Computed values

r2SCAN meta-GGA gives Y8AlSi2O16(AsO4) (space group P1) a bulk modulus K of 139 GPa. r2SCAN meta-GGA predicts that copper gallium germanide (Cu6GaGe) (space group P4/mmm) has a mass per unit volume of 8.88 g cm⁻³, a formation energy with respect to competing phases of 25 meV atom⁻¹ and a DOS(EF) of 0.25 per eV per atom. r²SCAN+U predicts that bismuth iron garnet (BIG) has a shear modulus G of 56 GPa and a Young modulus of 148 GPa. r2SCAN meta-GGA gives the (0001) surface of zirconium thallium carbide (Zr5Tl4C4) (space group P-3m1) a surface energy σ of 0.17 J/m^2. Experiment gives TiO2 (phase not stated) a shear modulus of 113 GPa (polycrystal, 298 K). Experiment gives TiO2 (rutile, P42/mnm) a Young's modulus of 277 GPa. r2SCAN meta-GGA predicts that titanium(IV) oxide (TiO2) (space group Pbcn) has a shear modulus G of 112 GPa and a Young modulus of 289 GPa. r2SCAN meta-GGA gives La12BiMg3Al5Se27 (space group P1) a mass per unit volume of 5.50 g cm⁻³, a formation energy with respect to competing phases of 23 meV atom⁻¹ and an E_coh of 4.80 eV/atom. HSE06 hybrid DFT gives ScInO3 (space group Ibca) a calculated bandgap of 4.01 eV. r²SCAN+rVV10 predicts that dilanthanum tritelluride (La2Te3) (space group Fddd) has a magnetization M of 0.00 μB per atom. r²SCAN+rVV10 gives TlGaI4 (space group P21/c) a bulk modulus K of 11 GPa. r2SCAN meta-GGA gives inverse Heusler Fe2CoSi (space group F-43m) a mass per unit volume of 7.67 g cm⁻³, a formation energy with respect to competing phases of 13 meV atom⁻¹, an E_coh of 4.99 eV/atom and a DOS(EF) of 0.55 per eV per atom. r2SCAN meta-GGA gives potassium scandium zirconium nitride (KSc6Zr2N9) (space group Cmmm) a magnetization M of 0.00 μB per atom. r2SCAN meta-GGA gives calcium gallium oxide (Ca3GaO) (space group Imma) a formation energy per atom of -1.51 eV/atom.